When monoclinic La2Ni3Pd3Au (space group Cm) is calculated with MACE-MPA-0 (machine-learned potential) (remark: doubtful: the cell and its end members may not have kept one structure), the ΔH_mix relative to La2Ni3Pd4 (Fmmm) and La2Ni3Au4 (Fmmm) is -4.905 meV atom⁻¹.